{"compound": "monoclinic Al4 N3 Sb1", "space_group": "#6", "method": "GAM", "remark": "doubtful: it relaxed to a cell whose proportions differ from the given one's by over 8%", "formation enthalpy [eV atom⁻¹]": 0.00}
{"compound": "La2Mn2O3Se2", "space_group": "I4/mmm", "method": "LDA", "remark": "doubtful: it includes the strain energy of another functional's geometry", "formation enthalpy [eV atom⁻¹]": -2.26}
{"compound": "rhombohedral Mo4 Ti3", "space_group": "#160", "method": "MACE-MPA-0 (machine-learned potential)", "formation enthalpy [eV atom⁻¹]": -0.12}
{"compound": "orthorhombic Ba2 Cu1 O3", "space_group": "#71", "method": "optB88-vdW", "formation enthalpy [eV atom⁻¹]": -2.43}